First-principles data

amorphous SiO2 with 4.1 OH per nm², band of the antisymmetric Si-O stretch of O bonded to C and Si (mixed with the skeletal bend at Si bonded to C and three O; O-C stretch of CH3 bonded to O; one mode per cell) at the reacting site after the step O-H* + Si(nPr)(OMe)3 → O-Si(nPr)(OMe)2* + MeOH, 1.5 nm² cell by r2SCAN+rVV10 (remark: such values missed their lab check in r2SCAN+rVV10; one small patch, and a learned potential made the glass; the product may have lower forms) -> harmonic vibrational frequency 833 cm-1
β-Si3N4(0001) covered with NH2 (6.0 nm⁻²) and NH (6.0 nm⁻²), band of the rock of NH2 bonded to Si (mixed with the bend of NH bonded to two Si; the lower in wavenumber of 2 such; one mode per cell) at the reacting site before the step N-MoF5* + N2H4 → N-MoF4(NHNH2)* + HF (earlier: MoF6 binds at N-H and loses F as HF; one surface proton had also moved), 1.5 nm² cell by rev-vdW-DF2 (remark: not checked against measurements) -> out-of-plane IR intensity per cell 0.3 km/mol
normal spinel magnesium aluminate, Ta at an interstitial site, with the pure elements as reservoirs by hybrid DFT (HSE06) (remark: a lower state may be missing; a hybrid suits this metal reservoir poorly; not checked against measurements) -> defect formation enthalpy with the Fermi energy at midgap 6.25 eV, favored charge state for the Fermi level at the gap center 4 e, E_form at the VBM (q = +4) -8.12 eV, E_form at the VBM (q = +3) -4.52 eV, E_form at the VBM (q = +2) 0.32 eV, E_form at the VBM (q = +1) 5.99 eV
monoclinic hafnium oxide (space group P21/c), Fe at an interstitial site, net spin 4 μB at charge +2 and 3 μB at charge +1 by r2SCAN + one-dimensional multiphonon theory with HSE06 coupling (remark: the spin is unsure; a lower electronic state was found; from an extrapolated curve; other routes probably dominate; depends on where the coupling is taken; such values missed their lab check badly, and real capture can be far faster) -> σ_n(T = 300 K) for direct multiphonon capture of an electron at a defect of charge +2 1.6e-21 cm²
InGaZnO4 (amorphous, low density, 5.24 g/cm³), Ga atom (neighbours O at 1.82, 1.83 and 1.92 Å; nearest metal Zn at 2.85 Å; 1.75 Å from the defect) with the most spin in its sphere at an O vacancy holding one H (charge 0; as H on metal; the missing O was bonded to 1 In, 1 Ga and 1 Zn; nearest metals In at 1.5 Å, Ga at 1.8 Å, Zn at 2.2 Å, Zn at 3.4 Å and Zn at 3.5 Å) by DFT (r2SCAN) (remark: not checked against measurements; a learned potential made the glass; this method's Ga and In couplings were 30 to 70% too small in two measured radicals; the isotropic part lacks core polarization; this form is never the stable one in HSE06) -> ⁶⁹Ga isotropic HFC constant 1392 MHz, gallium-69 principal hyperfine value of least magnitude 1339 MHz, gallium-69 principal hyperfine parameter A of intermediate magnitude 1344 MHz, largest-magnitude principal value of the ⁶⁹Ga hyperfine tensor 1495 MHz
rutile TiO2 (space group P42/mnm), Mn on Ti's site, charge 0, spin 3/2, about D2h symmetry, nucleus: Ti with 6 O at 1.92 to 2.00 Å, 3.56 Å from the atom with the most spin, mean of 4 alike by hybrid DFT (HSE06) (remark: hardly checked against measurements for such a metal) -> ⁴⁷Ti hyperfine matrix eigenvalue with the smallest absolute value -0.15 MHz, principal titanium-47 hyperfine parameter of intermediate magnitude -0.20 MHz, principal value of A(⁴⁷Ti) with the largest magnitude -0.54 MHz, core contribution to A_iso(⁴⁷Ti) 0.09 MHz
amorphous phase of In-Ga-Zn-O with 2:1:1 cation stoichiometry, O atom (bonded to 3 In; 2.65 Å from the defect) at an O vacancy holding one H (charge -1; as H on metal; the missing O was bonded to 1 In, 2 Ga and 1 Zn; nearest metals Ga at 1.6 Å, Ga at 1.6 Å, Zn at 2.1 Å, In at 2.1 Å and In at 3.7 Å) by LAK on r2SCAN geometries (remark: such values missed their lab check; a learned potential made the glass; it may ionize in a larger cell; metals trap two of the electrons, and in HSE06 such forms are almost never as stable as charge +1) -> C_Q (e²qQ/h) of ¹⁷O -2.87 MHz
ruthenium aluminide (space group Pm-3m), unsupported (110) film with a thickness of 4.01 nm, made, 19 atomic layers, 300 K, current along [001], by projection on atomic spheres by DFT (r2SCAN) (remark: a slightly lower magnetic state may exist) -> fraction of the ballistic conductance carried by layer 7 from the top (Al/Ru) 5.1 %, fraction of the ballistic conductance carried by layer 8 from the top (Al/Ru) 5.3 %, fraction of the ballistic conductance carried by layer 9 from the top (Al/Ru) 5.3 %, fraction of the ballistic conductance carried by layer 10 from the top (Al/Ru) 5.2 %